When an O atom (neighbours Ga at 1.87 Å (which has 4 O), Zn at 1.96 Å (4 O), In at 2.04 Å (5 O)) in low-density amorphous structure of InGaZnO4 at 5.24 grams per cubic centimetre (pristine structure from quench run 3) is calculated with HSE06 ΔSCF on r²SCAN geometries (remark: not checked against measurements; a learned potential made the glass), the O 1s BE shift vs. mean O BE of the defect-free film is 0.00 eV. When an O atom (in OH; bonded to H, and to Si of the surface) of reacted atomic O (turned into OH (with H from the slab, on Si)) on α-cristobalite SiO2(101) with 4.9 Si-H per nm² (coverage 0.61 per nm²) is calculated with HSE06 ΔSCF on r²SCAN+rVV10 geometries (remark: not checked against measurements; other products may be lower), the ΔBE(O 1s) vs. gas-phase H2O (reference O bonded to 2 H) is -1.39 eV. We ran HSE06 ΔSCF on r²SCAN geometries on La on Al's site in α-Al2O3 [R-3c] (charge 0, atom: O with 3 Al at 1.83 to 1.94 Å and 1 La at 2.48 Å, 2.5 Å from the defect) (remark: such values missed their lab check) and found that its O 1s binding energy shift with respect to the pristine bulk is -0.57 eV. When an O atom (neighbours Zn at 1.90 Å (which has 3 O), Ga at 1.93 Å (4 O), Zn at 1.95 Å (4 O), Zn at 2.21 Å (4 O); 2.63 Å from the defect) at an O vacancy holding one H (charge +1; as H on metal; the missing O was bonded to 1 Ga and 3 Zn; nearest metals Ga at 1.7 Å, Zn at 2.1 Å, Zn at 2.4 Å, Zn at 2.8 Å and Zn at 3.3 Å) in a-InGaZnO (In:Ga:Zn = 1:3:6) is calculated with HSE06 ΔSCF on r²SCAN geometries (remark: not checked against measurements; a learned potential made the glass; without the cell's charged background, about 0.2 eV higher per unit of positive charge), the O 1s BE shift vs. mean O BE of the defect-free film is 0.28 eV.